alpha-cristobalite SiO$_2$ (101) surface carrying 4.9 × 10¹⁴ single silanols/cm², band of the bend of OH bonded to Si (mixed with the Si-O stretch of OH bonded to Si; motion of the slab's own bonds; the lower in wavenumber of 2 such; 2 modes per cell) at the reacting site after the step Hf-O-H* + HfCl4 → Hf-O-HfCl3* + HCl (earlier: HfCl4 binds at O-H and loses Cl as HCl, then H2O replaces the grafted group's Cl with OH, releasing HCl (three times)), slab model with a cell area of 1.6 nm² by r2SCAN+rVV10 (remark: not checked against measurements; the product may have lower forms) -> per-cell infrared absorption intensity for light polarized normal to the surface 68 km/mol
Ru(0001), with a quarter layer of O in hcp hollows (2×2), band of the skeletal bend at C bonded to three C, Pt and Ru (mixed with the skeletal bend at CH bonded to two C and Pt; Ru-C stretch of CH2 bonded to C and Ru; the 3rd highest in wavenumber of 4 such; one mode per cell) at the reacting site after the step Pt(MeCp)Me3 → C9H15Pt* + H* (Pt(MeCp)Me3 dissociates at a C-H bond of the ring's methyl), slab model with a cell area of 1.0 nm² by rev-vdW-DF2 (remark: not checked against measurements; the product may have lower forms) -> per-cell infrared absorption intensity for light polarized normal to the surface 3.8 km/mol
Si(110) surface with all other sites capped by H, band of the wag of BH2 bonded to two Ge (one mode per cell) at the reacting site after the step B2H6(g) → BH3* + BH3(g) (at two bonded surface atoms (bare Ge and bare Ge)), slab model with a cell area of 1.3 nm² by PBEsol (remark: not checked against measurements; the product may have lower forms; rough, from few k-points) -> sum of the two in-plane components of the infrared intensity per cell 130 km/mol